Calculated properties

Q: What does RPBE at r2SCAN's lattice give for the Al-N pair (AlY–NO) in cubic Y2O3 (space group Ia-3, No. 206) (charge +3, C1 symmetry, local vibrational mode: the 2nd highest of 6) (remark: its lab check passed, but had no case like this)?
A: The harmonic wavenumber is 745 cm-1.

Q: What does GGA-PBEsol give for the band of the rock of NH2 bonded to Si (mixed with the antisymmetric Si-N stretch of NH bonded to two Si; 3 modes per cell) at the reacting site before the step N-H* + Hf(OMe)4 → N-Hf(OMe)3* + MeOH on β-Si3N4(0001) surface terminated with 6.0 NH2 and 6.0 NH per nm² (1.5 nm² supercell) (remark: such values missed their lab check in r2SCAN+rVV10; less sure, as it couples to atoms that were held)?
A: The harmonic wavenumber (intensity-weighted mean) is 891 cm-1.

Task: estimate the HSE06 at r2SCAN's lattice result for interstitial H next to interstitial H in cubic Sc2O3 (space group Ia-3) (charge 0, C1 symmetry, local vibrational mode: the 3rd highest of 4, mainly a rattling of the whole H2 molecule) (remark: the structure may be metastable in r2SCAN).
Answer: harmonic wavenumber 891 cm-1

Q: What does r2SCAN+rVV10 give for the band of the Ge-H stretch of GeH bonded to Ge and two Si (one mode per cell) at the reacting site before the step O-H* + MoO2Cl2 → O-MoO2Cl* + HCl on Si0.5Ge0.5(100) dimer row with OH on Si and H on Ge in every dimer, alternating side to side (1.2 nm² supercell) (remark: one random arrangement of the alloy)?
A: The harmonic wavenumber is 2035 cm-1, the anharmonic wavenumber (Morse estimate) is 1954 cm-1 and the harmonic wavenumber with D in place of H is 1449 cm-1.

Task: estimate the rev-vdW-DF2 result for the band of the up-and-down vibration of H bonded to three Ru (one mode per cell) at the reacting site after the step Me* → CH2* + H* (earlier: Me is adsorbed alone) on adsorbate-free Ru(0001) (1.0 nm² supercell) (remark: such values missed their lab check in r2SCAN+rVV10; the product may have lower forms).
Answer: harmonic wavenumber 1166 cm-1

Q: What does rev-vdW-DF2 give for the band of the umbrella of GeH3 bonded to Ge (one mode per cell) at the reacting site after the step GeH4(g) → GeH3* + H* (at two bonded surface atoms (bare Ge and bare Ge)) on Si(110) covered with hydrogen except at the reacting site (1.3 nm² supercell) (remark: the product may have lower forms)?
A: The harmonic wavenumber is 748 cm-1.

Q: What does rev-vdW-DF2 give for the band of the bend of OH bonded to two Hf (the highest in wavenumber of 3 such; one mode per cell) at the reacting site after the step N-H* + MoO2Cl2 → N-MoO2Cl* + HCl on aminated m-HfO2(001) carrying 3.8 μ2-NH2 and 3.8 μ2-OH per nm² (1.1 nm² supercell) (remark: such values missed their lab check in r2SCAN+rVV10; the product may have lower forms)?
A: The harmonic wavenumber is 1241 cm-1.

Task: estimate the r2SCAN+rVV10 result for the band of the antisymmetric C-H stretch of CH3 bonded to Si (6 modes per cell) at the reacting site before the step O-SiMe3* + ZrCp(NMe2)3 → O-Zr(C5H5)(NMe2)2* + SiMe3(NMe2) (earlier: SiMe3(NMe2) binds at O-H and loses NMe2 as HNMe2) on OH-terminated α-cristobalite SiO2(101) with 4.9 single Si-OH groups per nm² (1.6 nm² supercell) (remark: such values missed their lab check in r2SCAN+rVV10).
Answer: harmonic wavenumber (intensity-weighted mean) 3094 cm-1, anharmonic wavenumber (Morse estimate) 2968 cm-1 and harmonic wavenumber with D in place of H 2288 cm-1